Simulation summary

1. SiO2(101) (α-cristobalite, 4.9 single silanols/nm²), reaction O-H* + ScCp3 → O-Sc(C5H5)2* + CpH (first ligand exchange), 1.63 nm² supercell: HSE06-D3(BJ)//r2SCAN+rVV10 (remark: r2SCAN+rVV10 missed its lab check on barriers) E_act (adsorbed reactants → TS) 0.36 eV, energy of the activated complex with the isolated reactants taken as zero -0.96 eV, reverse barrier height measured from the adsorbed product state 0.79 eV, overall energy barrier including desorption (largest rise from any state to a subsequent one) 0.54 eV
2. β-phase Si3N4(0001) at coverages of 6.0 NH2 nm⁻² and 6.0 NH nm⁻², reaction N-H* + SiH3(NEt2) → N-SiH3* + HNEt2 (first ligand exchange), 1.50 nm² supercell: HSE06-D3(BJ)//r2SCAN+rVV10 with a CCSD(T) cluster correction (remark: r2SCAN+rVV10 missed its lab check on barriers) E_act (adsorbed reactants → TS) 1.37 eV, energy of the activated complex with the isolated reactants taken as zero 0.81 eV, reverse barrier height measured from the adsorbed product state 1.57 eV, overall energy barrier including desorption (largest rise from any state to a subsequent one) 1.37 eV